Task: estimate the PBEsol result for Ga3Al2N5 (R3m) (+1.5% biaxial strain in the (0001) plane).
Answer: V/N 11.3 Å³/atom

Task: estimate the SevenNet-0 (machine-learned potential) result for PbSi3C2Ge2 (P3m1, trigonal) (remark: doubtful: it includes the strain energy of another functional's geometry).
Answer: heat of formation 0.20 eV/atom

Task: estimate the PBEsol result for NbNO5 (P4/nmm, tetragonal).
Answer: C44 46.56 GPa, Voigt-Reuss-Hill Poisson ratio ν_VRH 0.291, longitudinal acoustic velocity (polycrystalline average) 7.793 km/s, polycrystalline shear wave velocity 4.231 km/s and θD from the mean sound velocity 639.9 K

Task: estimate the LDA result for MgCd2Te3 (I-4m2, tetragonal).
Answer: heat of formation -0.52 eV/atom